## LaNi2As2 in P4/nmm, (001) surface
r2SCAN results
r2SCAN-calculated adsorption energy E$_{ads}$ for COOH: -1.81 eV
r2SCAN-calculated adsorption energy E$_{ads}$ for HCOO: -3.57 eV
COOH adsorption energy minus HCOO adsorption energy with the r2SCAN meta-GGA functional: 1.759 eV

## Ni$_{3}$O$_{4}$ in #65, (201) surface
r2SCAN results
r2SCAN-calculated adsorption energy E$_{ads}$ for COOH: -2.70 eV
r2SCAN-calculated adsorption energy E$_{ads}$ for HCOO: -0.98 eV
COOH adsorption energy minus HCOO adsorption energy with the r2SCAN meta-GGA functional: -1.724 eV

## Nb3Ni3C in Fd-3m, (111) surface
r2SCAN results
r2SCAN-calculated adsorption energy E$_{ads}$ for COOH: -2.64 eV
r2SCAN-calculated adsorption energy E$_{ads}$ for HCOO: -3.48 eV
COOH adsorption energy minus HCOO adsorption energy with the r2SCAN meta-GGA functional: 0.834 eV

## mu-Nb$_{6}$Fe$_{7}$, (0001) surface
r2SCAN results
r2SCAN-calculated adsorption energy E$_{ads}$ for COOH: -2.92 eV
r2SCAN-calculated adsorption energy E$_{ads}$ for HCOO: -4.14 eV
COOH adsorption energy minus HCOO adsorption energy with the r2SCAN meta-GGA functional: 1.225 eV